Mn3GeO6 in R3 | r²SCAN+U | volume per atom 10.4 Å^3/atom